Calculated properties

Within HSE06, a missing Si atom near the SiO2/4H-SiC(1-100) interface (site coordinated to 4 C in the 4H-SiC layer, at a distance of 5.5 Å from interface 1) (remark: one site in one model; the defect moves or rebonds away from this site; this method missed its lab check) is found to have an E_opt(+2 → +1) above EV of 4H-SiC of 1.62 eV, a relaxation energy after the vertical transition from charge +2 to +1 of 0.36 eV, an E_opt(+1 → +2) above EV of 4H-SiC of 0.89 eV, a relaxation energy after the vertical transition from charge +1 to +2 of 0.37 eV and a mass-weighted distortion ΔQ (+2/+1) of 0.8 amu^½ Å.